Computed values

monoclinic La2GaN3 in C2/c, (001) face, 17.8 Å thick film by r2SCAN → calculated smallest direct gap 1.977 eV
rhombohedral LuTlS2 in R-3m by HSEsol → calculated smallest direct gap 3.039 eV